Simulation summary

ZrIr2In in I4/mmm, (100) surface, 4.3 Å film
functional: DFT-PBEsol
calculated E_gap: 0.00 eV

orthorhombic Co5MoTi6 in Cmmm, (0 1 0) slab, d_slab = 18.8 Å
functional: MACE-MPA-0 (machine-learned potential)
surface energy: 2.07 J/m2

Ta2NbMo3 in P4/mmm, neutral Mo-on-Ta antisite, 24-atom cell
functional: N12
density of states N(E) averaged over approximately EF ± 0.4 eV: 0.697 states/eV per atom

orthorhombic AuAgCs2Br5Cl in Fmm2
functional: MACE-MPA-0 (machine-learned potential)
formation energy from the elements: -1.10 eV/atom

IrHf2Si2, thin film exposing the (100) face, thickness t ≈ 8 Å (ordered-cell indices), Ni substitution at the outermost Ir sites
functional: DFT-PBEsol
density of states N(E) averaged over approximately EF ± 0.2 eV: 0.822 states/eV per atom

monoclinic CrNb4ZrC6 in P2/m, neutral Zr-on-Nb antisite defect (Zr_Nb) (site 2 of 2), supercell size: 24 atoms, reference: pure elements
functional: hybrid DFT (HSE06)
remark: not the ground state; doubtful: it includes the strain energy of another functional's geometry
ΔEf: -0.22 eV

triclinic Ag4Au7Pd in P-1, neutral Ag-on-Au antisite defect (Ag_Au) (site 4 of 4), supercell of 24 atoms
functional: DFT-PBEsol
density of states N(E) averaged over approximately EF ± 0.4 eV: 0.277 states/eV per atom

WRuNi2 in I4/mmm, (100) surface, 3.6 Å film
functional: WC
vacuum work function: 4.40 eV

Bi2Se2Te, sheet
functional: DFT (r2SCAN)
remark: doubtful
ionization energy: 5.68 eV

monoclinic Ge2SiC in Pm, In substituting for Si (In_Si) (next to 3 C), 1 in every 6 substituted
functional: DFT (r2SCAN)
density of states N(E) averaged over approximately EF ± 0.4 eV: 0.087 states/eV per atom

orthorhombic RhCr in Cmmm, (1 0 0) slab, d_slab = 11.4 Å
functional: r2SCAN+rVV10
density of states N(E) averaged over approximately EF ± 0.2 eV: 1.315 states/eV per atom

tetragonal InZn2LaMg in I-4m2, neutral Mg-on-Zn antisite defect (Mg_Zn), supercell size: 25 atoms, reference: pure elements
functional: DFT-PBEsol
ΔEf: 0.72 eV

CsK3V4N8 in P-4m2
functional: hybrid DFT (HSE06)
formation energy from the elements: -0.83 eV/atom

hexagonal PbTa3S6 in P63/mcm, Sb substituting for Ta (Sb_Ta) (site 1 of 2), 1 in every 12 substituted
functional: hybrid DFT (HSE06)
remark: doubtful: it includes the strain energy of another functional's geometry
energy of substitution: 5.36 eV

SnSi3C in R3m
functional: optPBE-vdW
calculated E_gap: 0.00 eV

Sn2Al2Ba3, thin film exposing the (100) face, ~11 Å thick
functional: HISS
vacuum work function: 3.33 eV

Al3Ni2CoZr3, thin film exposing the (10-10) face, thickness t ≈ 12 Å (ordered-cell indices), Pd substitution at the outermost Ni sites
functional: DFT (r2SCAN)
density of states N(E) averaged over approximately EF ± 0.2 eV: 0.717 states/eV per atom

tetragonal TaTiScO6 in P42nm, (1 0 0) slab, d_slab = 7.1 Å
functional: DFT-PBEsol
E_vac − E_CBM: 5.10 eV

orthorhombic Al2GaP3 in Cmc21, (1 1 0) slab, d_slab = 7.6 Å
functional: HISS+SOC
ionization energy: 6.50 eV

tetragonal NbTaY2Si2 in P-4m2, neutral Y vacancy (V_Y), supercell size: 24 atoms, reference: pure elements
functional: DFT (r2SCAN)
ΔEf: 3.35 eV

orthorhombic NiNa2O2 in Immm, Al substituting for Ni (Al_Ni), doped with 14.3% aluminum, biaxially strained by -0.5% in the ordered crystal's own (100) plane
functional: DFT (LDA)
total spin moment ms of the cell: 0.997 Bohr magnetons
largest local magnetic moment (spin contribution): 0.295 Bohr magnetons

tetragonal IrTa8 in I4/mmm, (1 1 0) slab, d_slab = 13.7 Å
functional: DFT (r2SCAN)
vacuum work function: 4.84 eV

tetragonal Sn4Ir4In2Ba in I-42m, (0 0 1) slab, d_slab = 9.6 Å
functional: DFT-PBEsol
vacuum work function: 4.44 eV

Cu2HfSSe2 in C2/m
functional: HISS
calculated E_gap: 1.84 eV